Computed values

Compound; Symmetry; Case; Functional; Remark; Result
Mo substituting for Si at the asymmetric 60° grain boundary (-9 3 4)/(-5 -1 20) in C11b MoSi2; -; lowest arrangement found, 1.66 antisite atoms per nm²; r²SCAN; "not checked against measurements; a lower structure may exist"; mean segregation energy E_seg per antisite atom referenced to a substitutional site in bulk MoSi2 (negative = favorable) -3.88 eV
Ru(Me-amd)2(CO) adsorbed on Ru(10-15); -; Me-amd: N,N'-dimethylacetamidinate; r²SCAN+rVV10//rev-vdW-DF2; "the same calculation in rev-vdW-DF2 missed its lab check; some starts fell apart, so it may be short-lived"; energy of formation from Ru(s), CH4(g), NH3(g), H2O(g) and H2(g) 6.71 eV
the gas-phase protolysis SiH2Cl2 + HCOOH → SiHCl2OCHO + H2; -; -; transition-state theory with Eckart tunneling on ωB97M-V//ωB97X-D3(BJ); this method missed its lab check on rates; "log10 rate constant (cm3 molecule-1 s-1, 100 °C, high-P limit) -27.5; log10 rate constant (cm3 molecule-1 s-1, 200 °C, high-P limit) -24.9; log10 rate constant (cm3 molecule-1 s-1, 300 °C, high-P limit) -23.1; log10 rate constant (cm3 molecule-1 s-1, 400 °C, high-P limit) -21.8"
Si3N4 glass; -; reaction Si-N + H2S → Si-SH + H-N of one molecule with one Si-N bond, attack at the Si of one SiN4 unit, 1.81 Å bond taken as typical, leaving N shared by 3 Si at 114° and 125° to this bond; rev-vdW-DF2 on r²SCAN+rVV10 geometries; "barely checked against measurements; a learned potential made the glass; other bonds change too; probably about 0.2 eV too low, to judge by coupled cluster on molecules; the highest of 2 saddles; includes the molecule's move from another atom, where it may react more easily; a higher saddle may lie on the way"; reaction barrier measured from the molecule's most stable state beside the bond 1.16 eV
aqueous cleavage of the Sn-O bond of Sn(OH)3-OGa(OH)2(H2O) (a cluster model of an oxide of In, Ga, Zn or Sn, such as IGZO or ITO) by H3PO4; -; pathway with the entering group first bound to the metal, at 1 M etchant with 3 more explicit waters; ωB97M-V/C-PCM//B3LYP-D4; "this method missed its lab check; in ωB97M-V/SMD it lies below a neighboring minimum, so is no barrier from that side; includes the metal's uptake of water; the metal may hold too few waters; forms with a further bridge, which can be much lower, were left out"; Gibbs free energy change at 25 °C on going from the separated reactants to transition state 4 (breaking of the Sn-O bond) -38.5 kJ/mol
single interstitial Be atom in a-Ta36Si14N50; -; relaxation started from the biggest holes in the network, averaged over sites; PBEsol on r²SCAN geometries; "the same calculation in r2SCAN missed its lab check; a learned potential made the glass; some hops end in hardly any well; the glass settled further at some sites; single hops understate the barrier to diffusion"; "lowest hopping barrier (single jump) 0.75 eV; saddle-point solution energy of the lowest-barrier hop vs. bulk Be 0.09 eV"
P21/c ZrO2 with 6.25% Y on the cation sublattice, 1.56% compensating vacancies on the O sublattice and sequential dopant filling of adjacent (010) cation planes (indexed in the polar cell); -; fully relaxed Zr30Y2O63 supercell; r²SCAN; -; "tr(ε^S)/3 (static, relative) 19.9; average high-frequency dielectric constant ε∞ 4.77; minimum principal value of the static relative permittivity tensor at fixed strain 16.6; intermediate principal component of the static permittivity tensor (clamped) 20.9; highest principal static k value at fixed strain 22.2"
fluorine-terminated m-ZrO2(-111) with a F surface density of 18.0 nm⁻²; -; reaction Zr(hfac)4* → Zr vacancy + Zr(hfac)4(g) at a top Zr atom (originally bonded to already come out onto the surface, 6.4 Å from its site, and has 6 F), rebuilt surface geometry, in-plane cell area 1.33 nm²; ωB97M-V//r²SCAN+rVV10; "not checked against measurements; crowded by its periodic images; the surface has many rebuilt forms, and lower ones may exist; the surface is metastable, as it has a lower form"; ΔE_des of the etch product 2.58 eV
Si-terminated PtSi(011) surface with adsorbed Cl atoms (lattice axes b < a < c); -; A = 1.58 nm²; r²SCAN+rVV10//rev-vdW-DF2; "not checked against measurements; the surface itself rearranges; lies above a mixture of thinner and denser layers in rev-vdW-DF2"; ΔEf per adsorbate at 8.9 nm^-2 vs. Cl2(g), mean -1.99 eV
monoclinic (P21/c) HfO2 with Ce on 12.5% of the cation sites, with the dopants clustered on neighbouring sites; -; stress-free, Hf28Ce4O64 cell; HSE06 on r²SCAN+rVV10 geometries; not checked against measurements; "highest occupied level relative to that of the polar Pca2_1 phase, aligned at the anions 0.00 eV; conduction band edge relative to that of the polar Pca21 phase, with levels aligned at the anions 0.05 eV"
In-Ga-O in the amorphous phase (In:Ga at. ratio 3:1); -; "O atom (bonded to 4 In; 3.64 Å from the defect) at an O vacancy (charge +2; the missing O was bonded to 4 In and 1 Ga; nearest metals Ga at 2.2 Å, In at 2.2 Å, In at 2.4 Å, In at 2.5 Å and In at 2.6 Å)"; r²SCAN; "such values missed their lab check; a learned potential made the glass; includes a lasting rearrangement of the glass"; "¹⁷O quadrupolar coupling constant C_Q 2.89 MHz; electric-field-gradient (EFG) asymmetry η 0.60"
single gas-phase pair of neutral Ni and Ga atoms; -; lowest-lying electronic state obtained; scalar-relativistic r²SCAN; -; "E(next) − E(lowest) for the electron configurations found at R = 1.3 Å 0.86 eV; E(next) − E(lowest) for the electron configurations found at R = 1.8 Å 0.47 eV; E(next) − E(lowest) for the electron configurations found at R = 2 Å 0.10 eV"
CdTe; F-43m; intrinsic stacking fault on (111); PBEsol on r²SCAN geometries; -; fault energy per unit area 11.8 mJ/m²
gas-phase reaction Ga(NH2)2(NMe2) → Ga(NH2)2 + NMe2; -; -; ωB97M-V//PBE0-D3(BJ); not checked against measurements; "bond dissociation enthalpy at 298 K 313.9 kJ/mol; ΔG_rxn at 298 K and 1 bar 260 kJ/mol; ΔG_rxn at 500 K and 1 bar 223 kJ/mol; ΔG_rxn at 700 K and 1 bar 187 kJ/mol"
monoclinic hafnium(IV) oxide; P21/c; B interstitial defect, charge -2, spin 1/2, about C1 symmetry, nucleus: O with 3 Hf at 2.02 to 2.13 Å, 2.68 Å from the atom with the most spin; HSE06; this charge is never the stable one; "isotropic part of the ¹⁷O hyperfine tensor -13.2 MHz; electron–nuclear dipolar coupling constant T for ¹⁷O (A∥ = A_iso + 2T) -4.57 MHz; nuclear quadrupole coupling constant of ¹⁷O 1.01 MHz; EFG asymmetry (Vxx − Vyy)/Vzz 0.87; net spin within the atom's Voronoi cell 0.033 electrons; s contribution to the site's PAW-sphere spin magnetisation 0.002 electrons"
ZrO2 + 3.12 at.% Ga + 3.12 at.% Ta (cation basis), orthorhombic Pbca, antipolar; -; fully relaxed, single Zr30GaTaO64 SQS; PBEsol; not checked against measurements; energy difference from the polar Pca2_1 phase, E − E(Pca2_1) -6.9 meV per formula unit
γ-TiCu; P4/nmm; -; PBEsol; not checked against measurements; "electron-phonon coupling parameter 0.291; transport e-ph coupling strength in the a direction, λtr,a 0.297; transport electron-phonon coupling strength λtr for current along c 0.291; logarithmic average phonon frequency ω_log 19.8 meV"
wurtzite zinc monoxide; P63mc; substitutional P on the O site, charge -1, atom: O with 4 Zn at 1.95 to 2.00 Å, 3.4 Å from the defect; r²SCAN ΔSCF; such values missed their lab check; "O 1s core-level shift (CLS) referenced to the ideal bulk crystal -0.58 eV; initial-state contribution to the O 1s core-level shift relative to the perfect crystal -0.52 eV; screening contribution to the O 1s binding-energy shift with respect to the pristine crystal -0.06 eV"
first transition state in the aqueous oxidation of the Ge-Ge bond of Ge(OH)3-GeH3 (a cluster model of germanium) by HO2⁻; -; "3 further explicit waters, etchant at 1 mol/L, multistep oxidation; at this point: Ge-O forms"; ωB97M-V/SMD//B3LYP-D4; -; "Ge–Ge(leaving group) Wiberg bond index 0.90; IAO net charge q(Ge) of the central atom 1.35 e; IAO atomic charge on the departing Ge atom 0.24 e; Wiberg bond index (WBI) for the incipient Ge–O bond 0.10"
elementary step Al(CH3)2Cl* + RuF5* → Al(CH3)2ClF* + RuF4* on Al-terminated RuAl(100); -; -; r²SCAN+rVV10//rev-vdW-DF2; the same calculation in rev-vdW-DF2 missed its lab check; reaction barrier referenced to the separately adsorbed reactants 0.53 eV
gas-phase reaction GaHBr2 → GaBr2 + H; -; -; a collision-limit estimate on r²SCAN-D4//PBE0-D3(BJ); not checked against measurements; "log10 of the upper-bound first-order rate constant (s⁻¹) in the high-pressure limit at 200 °C -16.8; log10 of the upper-bound first-order rate constant (s⁻¹) in the high-pressure limit at 300 °C -11.0; log10 of the upper-bound first-order rate constant (s⁻¹) in the high-pressure limit at 400 °C -6.9"
CoCp(CO)2 adsorbed on Al/Co-terminated CoAl(110); -; -; detailed balance with unit sticking on optB88-vdW//rev-vdW-DF2; "the same calculation in rev-vdW-DF2 missed its lab check on binding energies; the program warned about an electronic state"; "log10 of the desorption rate constant in s⁻¹ at 200 °C -11.1; log10 of the desorption rate constant in s⁻¹ at 300 °C -5.9; log10 of the desorption rate constant in s⁻¹ at 400 °C -2.4"
P21/c ZrO2 with 6.25% La on the cation sublattice, 1.56% compensating vacancies on the O sublattice and sequential dopant filling of adjacent (010) cation planes (indexed in the polar cell); -; fully relaxed Zr30La2O63 supercell; HSE06; not checked against measurements; average high-frequency dielectric constant ε∞ 4.48
Cu(C6H5O)(H2O)5⁺ (aq); -; "octahedral, doublet, ligand bound by 1 phenolic O; ligand, in any protonation state: phenolate"; ωB97M-V/SMD//B3LYP-D4 with no outer waters; -; "HOMO energy level (E_HOMO) -8.248 eV; lowest unoccupied molecular orbital (LUMO) energy (state may be diffuse) -0.829 eV; implicit solvation energy -330.9 kJ/mol; molecular dipole moment referenced to the center of mass 11.88 D"
Zr2Ni2Sn; P4/mbm; r2SCAN structure; HSE06 + Boltzmann transport with a constant relaxation time; "the same calculation in r2SCAN missed its lab check on Hall coefficients for a constant mean free path; the mean Hall coefficient's sign depends on the scattering that is assumed; so anisotropic that a polycrystal's value can lie far from the mean"; "ordinary Hall coefficient R0 at 295 K in a weak field parallel to a (negative for electron-like carriers) 2.41 ×10⁻¹⁰ m³/C; low-field ordinary Hall coefficient RH at 295 K for B ∥ c 1.65 ×10⁻¹⁰ m³/C; orientation-averaged normal Hall coefficient at 295 K (low field, negative for n-type conduction) 2.15 ×10⁻¹⁰ m³/C"
porous organosilicate glass (SiCOH) with two methyl groups to three Si (modelled as Si27C18O45H54); -; reaction Si-O + HBr → Si-Br + H-O of one molecule with one Si-O bond, at one 1.62 Å bond picked as typical, with the attacked Si bonded to 4 O, and the leaving O to 2 Si at an angle of 141° to the bond, with the molecule beside it, before it reacts; r²SCAN+rVV10; the glass is a bond-switching model; "Si···O separation of the attacked centre and the leaving atom 1.62 angstrom; separation between the Si under attack and the incoming molecule's Br 4.04 angstrom; r(Br_mol···H_transferred) 1.45 angstrom; interatomic distance between the departing O and the migrating H 3.30 angstrom"
In-Zn-O in the amorphous phase (In:Zn at. ratio 1:2); -; Zn atom (bonded to 5 O at 1.94 to 2.22 Å), defect-free, melt-quenched sample 1; LAK on r²SCAN geometries; "such values missed their lab check; a learned potential made the glass"; C_Q(⁶⁷Zn) -29.5 MHz
Rh3Si4; Pnma; -; r²SCAN+rVV10//rev-vdW-DF2; -; harmonic formation enthalpy at 298 K -0.740 eV atom⁻¹
diamond cubic elemental silicon; -; substitutional Li impurity, charge state -1, 2 unpaired electrons; r²SCAN; rough, as its electronic state depends on the k-points; "nearest-neighbor Li–Si distance 2.36 angstrom; lithium–silicon separation for the 2nd through 4th closest neighboring silicon atoms 2.48 angstrom"
In2O3 in the amorphous phase; -; O atom (bonded to 4 In at 2.15 to 2.34 Å), defect-free, melt-quenched sample 3; r²SCAN with semicore states; "such values missed their lab check; a learned potential made the glass"; ¹⁷O quadrupolar coupling constant C_Q 1.74 MHz
the gas-phase dissociative ionization e⁻ + W(CO)2(N2) → W(CO)(N2) + CO⁺ + 2 e⁻; -; -; ωB97M-V//ωB97X-D3(BJ); "not checked against measurements; a ground state's spin is unsure"; Eth (thermochemical, 0 K) 16.69 eV
one Ru-for-Si substitution 1.9 Å deep in NbSi2(10-12) with Si termination; -; -; RPBE on rescaled rev-vdW-DF2 geometries; the same calculation in rev-vdW-DF2 missed its lab check on pure metals; "Ru_Si defect formation energy with chemical potentials from solid Ru and solid Si 1.25 eV; energy change on moving the impurity to this site from an equivalent site 4.1 Å below the surface -0.53 eV"